CsRbNa2S2 [P4mm], Cd_{Na} center, 1 out of 8 by HSE06 => theoretical largest energy gap near the Fermi level 2.643 eV, theoretical E_gap (HOMO-LUMO) 0.000 eV
Mo4AlS8 [I-4m2], (001) surface, 9.7 Å film by HISS (remark: doubtful: the cells may be in different spin or electronic states, so their differences needn't come from the stated change) => largest single-site spin moment (m_max) 0.642 μB
LiNi2Si, (110) film, around 10 Å in thickness by PBEsol => lattice parameter a 3.873 Å, b lattice parameter 5.477 Å, mean distance to the closest neighbouring atom 2.333 Å, separation of the outermost nuclei along the surface normal 9.014 Å
La2Ir3CuAl4 [C222], Ga substituting for Al (site 2 of 3), 1 in 12 by OFR2 => density of states within about 0.4 eV of the Fermi energy 0.628 states/eV per atom
β-CuI [P-3m1], Te_{I} center, 1 out of 18 by B3LYP (remark: doubtful: the k-mesh, or the interpolation on it, may be too coarse) => theoretical largest energy gap near the Fermi level 2.118 eV; vs measured: undoped CuI (γ, zincblende, F-43m): band gap 3.12 eV (0 K, direct)
TiMo2NbC4 [C2/m] by PET-OMAD-S (machine-learned potential) => atomic volume 10 Å³ per atom
Mg2InBi [Pmmn] by PBEsol => atomic volume 25 Å³ per atom
HfTe4 [C2/c], I_{Te} center, 1 out of 24 by LDA => density of states within about 0.4 eV of the Fermi energy 0.278 states/eV per atom
TiIr3 [P63/mmc], Nb substituting for Ti, 1 in 6 by r²SCAN+SOC => substitution energy 0.2 eV
Pt8CuAg3 [P-4m2] by MACE-MPA-0 (machine-learned potential) (remark: doubtful: the cell and its end members may not have kept one structure) => ΔH_mix relative to Pt2Ag (Fd-3m) and Pt2Cu (Fd-3m) 0.855 meV/atom
Nb2Ru, (001) film, about 10 Å thick, with Al for the outermost Nb by PBEsol => electron work function 3.2 eV
La3AuS6(110) [P-1], slab thickness = 14.2 Å by PBEsol+D3 (remark: doubtful: the cells may differ in a second way, such as a distortion that only some of them made, so their differences needn't come from the stated change) => IP 5.4 eV
CaTaN2(10-10) [R-3m], slab thickness = 9.1 Å by HISS+SOC (remark: doubtful: it includes the strain energy of another functional's geometry) => surface energy σ 2.1 J m⁻²
Ag2InGaSe2Te2 [C2], (100) surface, 9.3 Å film by PBEsol (remark: doubtful: the cells may differ in a second way, such as a distortion that only some of them made, so their differences needn't come from the stated change) => IP 5.3 eV
SrSn2As2(11-20) [R-3m], slab thickness = 4.2 Å by PBEsol => EA 3.6 eV
Cd2ZrScBi2 [P-4m2] by r2SCAN => theoretical density 8.361 g/cm³, mean distance to the closest neighbouring atom 3.034 Å, mean separation ⟨d⟩ between scandium and its 12 closest neighbors 3.173 Å, mean separation ⟨d⟩ between zirconium and its 12 closest neighbors 3.173 Å
ScInAl2N4 [R-3m] by r²SCAN+D3(BJ)-ATM => theoretical largest energy gap near the Fermi level 1.795 eV, theoretical E_gap (HOMO-LUMO) 1.795 eV
MnAlGe [Pnma], neutral V_{Al} center, supercell size: 24 atoms, reference: pure elements by r2SCAN (remark: doubtful: the cells may be in different spin or electronic states, so their differences needn't come from the stated change) => E_form 2.1 eV
Al3GaSn4Te4 [Pm] by rVV10 => Hill shear modulus 13.27 GPa, VRH Young's modulus 34.27 GPa, ω_max(Γ) of the simulation cell 322.1 cm^-1, ΔH_mix relative to GaSnTe (R-3m) and AlSnTe (R-3m) -2.121 meV/atom, Poisson's ratio from the Hill-averaged bulk and shear moduli 0.292
Pb5CdSe3Te3 [P1], Sb_{Te} center (next to 1 Cd and 5 Pb), 1 out of 6 by r2SCAN => lattice parameter a 4.391 Å, b lattice parameter 7.695 Å, lattice constant c 11.76 Å, average distance from the dopant site to its 6 nearest neighbors 3.118 Å, volume change per atom -0.558 %
NaLiTiF6 [P312] by LDA => heat of formation -3.4 eV per atom
LaPtGe3(100) [P2/m], slab thickness = 17.0 Å by PBEsol => density of states within about 0.2 eV of the Fermi energy 0.408 states/eV per atom
Al3GaPAs3 [Cm] by PBEsol => atomic volume 22 Å³ per atom
Ir6Zn5Ge(010) [Cmmm], slab thickness = 12.7 Å by PBEsol => electron work function 5.1 eV
Mg3MnO4 [I4/mmm] by SevenNet-0 (machine-learned potential) (remark: not the ground state) => compression modulus 136 GPa
K2NaIrBr6 [C2/m] by PBEsol => lattice parameter a 12.52 Å, b lattice parameter 7.233 Å, lattice constant c 7.067 Å, theoretical density 4.010 g/cm³, mean distance to the closest neighbouring atom 2.699 Å, mean separation ⟨d⟩ between potassium and its 9 closest neighbors 3.532 Å
CaZn2TeO6 [R3], S_{O} center (site 1 of 2), 1 out of 24 by PBEsol (remark: doubtful: the cell isn't fully relaxed) => substitution energy 2.7 eV
Sc3Ru2IrAl3(10-10) [P-62m], slab thickness = 11.7 Å by r2SCAN => surface energy σ 1.7 J m⁻²
In3Ga2AsSb4(100) [Imm2], slab thickness = 4.4 Å by HSE06 => IP 5.1 eV
YMnGeO5 [P-1], neutral Mn_{Ge} center, 32-atom supercell by HSE06 => theoretical largest energy gap near the Fermi level 2.080 eV, theoretical E_gap (HOMO-LUMO) 2.080 eV, net spin magnetization integrated over the cell 5 μB, largest single-site spin moment (m_max) 3.453 μB
gamma-Ba4Ta2O9 [P6_3/m], Ge_{O} center (5-fold site), 1 out of 18 by HISS+SOC => theoretical largest energy gap near the Fermi level 2.875 eV, theoretical E_gap (HOMO-LUMO) 1.708 eV
MgAg2TiSe4 [I-4] by r2SCAN => heat of formation -0.9 eV per atom